Q: What does DFT (r2SCAN) give for Hf₂TaW₃(213̄1) surface [R3̄m, no. 166]?
A: The E_surf is 3.2 J/m^2.

Q: What does r²SCAN+rVV10 give for Cu₃S₂Tl(0001) surface [P3̄m1, no. 164] (terminated at a different atomic plane) (remark: may be polar)?
A: The E_surf is 0.6 J/m^2.

Q: What does DFT (r2SCAN) give for GeSc₂Se(100) surface [I4₁/amd, no. 141]?
A: The E_surf is 0.7 J/m^2.

Q: What does DFT (r2SCAN) give for AlCu₃Se₅Si(111) surface [Cc, no. 9]?
A: The E_surf is 0.3 J/m^2.

Task: estimate the DFT (r2SCAN) result for bismuth trifluoride(010) surface [Pnma, no. 62].
Answer: E_surf 0.5 J/m^2

Task: estimate the DFT (r2SCAN) result for the (100) surface of SrLa2Al3O9 [P4/mmm].
Answer: E_surf 1.4 J/m^2

Q: What does DFT (r2SCAN) give for B₃Co₂Fe₃(114) surface [I4̄2m, no. 121]?
A: The E_surf is 2.5 J/m^2.

Q: What does r²SCAN+rVV10 give for CF₆O₂Te(011) surface [Cmmm, no. 65]?
A: The E_surf is 0.1 J/m^2.

Task: estimate the r²SCAN+rVV10 result for zinc titanium nitride(203) surface [P2₁, no. 4].
Answer: E_surf 1.8 J/m^2

Q: What does DFT-PBEsol give for N₃TaTh(001) surface [Pmn2₁, no. 31]?
A: The E_surf is 1.6 J/m^2.

Q: What does DFT (r2SCAN) give for ordered Mg₀.₂Zn₀.₈MoAl₂(312) surface [I4/m, no. 87]?
A: The E_surf is 1.9 J/m^2.

Task: estimate the DFT (r2SCAN) result for As₂H₆Si₃(100) surface [I4̄3m, no. 217].
Answer: E_surf 0.0 J/m^2

Q: What does r²SCAN+rVV10 give for Re₂Sc₂Ta₂W₃(101̄2) surface [P3̄m1, no. 164]?
A: The E_surf is 3.2 J/m^2.

Task: estimate the DFT (r2SCAN) result for the (010) surface of Zn8FeGa3O9N3 [P1].
Answer: E_surf 1.0 J/m^2

Q: What does r²SCAN+rVV10 give for HoLi₂Te₄Y(011̄4) surface [P3m1, no. 156]?
A: The E_surf is 0.5 J/m^2.

Q: What does DFT (r2SCAN) give for the (10-15) surface of HfWN2 [P63/mmc]?
A: The E_surf is 1.5 J/m^2.

Task: estimate the DFT (r2SCAN) result for the (100) surface of LaAuAl3 [I4mm].
Answer: E_surf 1.3 J/m^2

Q: What does DFT (r2SCAN) give for Bi₄Pb₃Pd₃(061) surface [Cmcm, no. 63]?
A: The E_surf is 0.4 J/m^2.

Q: What does r²SCAN+rVV10 give for the (100) surface of ZrRuTe [F-43m]?
A: The E_surf is 1.9 J/m^2.

Q: What does DFT (r2SCAN) give for Ge₂Na₃P₃Sn(010) surface [Cm, no. 8]?
A: The E_surf is 0.7 J/m^2.

Q: What does DFT (r2SCAN) give for H₇NaRh₂(010) surface [Cmmm, no. 65]?
A: The E_surf is 0.6 J/m^2.

Q: What does r²SCAN+rVV10 give for La₃Li₃Pd₂Ru(101̄1) surface [P6̄2m, no. 189]?
A: The E_surf is 0.9 J/m^2.

Task: estimate the DFT (r2SCAN) result for the (111) surface of Ba2CuNbO6 [Fm-3m].
Answer: E_surf 1.0 J/m^2

Q: What does DFT (r2SCAN) give for FeN₁₈Ta₃₅(001) surface [Cm, no. 8]?
A: The E_surf is 2.9 J/m^2.

Task: estimate the r²SCAN+rVV10 result for BiI₂LiTe(112̄0) surface [P3m1, no. 156].
Answer: E_surf 0.3 J/m^2

Task: estimate the DFT (r2SCAN) result for Cd₂Cr₃IrS₈(110) surface [P4₃32, no. 212] (remark: may be polar).
Answer: E_surf 1.0 J/m^2

Task: estimate the DFT-PBEsol result for BRh₃Sn₂(101̄0) surface [P6/mmm, no. 191].
Answer: E_surf 1.5 J/m^2

Q: What does DFT (r2SCAN) give for Nb₃O₉Pr(010) surface [Pna2₁, no. 33]?
A: The E_surf is 0.9 J/m^2.

Task: estimate the DFT (r2SCAN) result for Al₂GaN₃(010) surface [Imm2, no. 44].
Answer: E_surf 2.3 J/m^2

Task: estimate the DFT (r2SCAN) result for C₃Mo₂Ti₂Zn(101̄0) surface [P6₃/mmc, no. 194].
Answer: E_surf 2.1 J/m^2

Q: What does DFT (r2SCAN) give for C₃Mo₂Tc₂(0001) surface [P6₃/mmc, no. 194]?
A: The E_surf is 3.2 J/m^2.

Task: estimate the DFT (r2SCAN) result for the (211) surface of BaTcO3 [Pm-3m].
Answer: E_surf 1.5 J/m^2